Calculated properties

Crystal & System & Functional & Remark & Solute segregation energy, referenced to a substitutional site in bulk CuAl2 (negative values favour segregation) [eV] \\
\hline
Ru substituting for Al at the (211) twin boundary in θ-CuAl2 & substituting for Al 0.7 Å from the boundary plane, one solute atom per 0.74 nm² & r2SCAN & not checked against measurements & -0.96 \\